Simulation summary

Task: estimate the r²SCAN+rVV10 result for a surface O atom (bonded to 2 Hf, and to Zr of the adsorbate; 0.1 Å above the adsorbate-free surface's top heavy atom) beside intact adsorbed ZrCl4 on HfO2(001) (monoclinic, clean surface) (surface concentration Γ = 0.95 nm⁻²) (remark: the surface is metastable, as it has a lower form; partly dissociated, with a bond stretched by over 18%; a bond of the surface opens).
Answer: shortest bond length O-Hf 2.02 Å, longest bond length O-Hf 2.51 Å and bond length O-Zr (to the adsorbate) 2.01 Å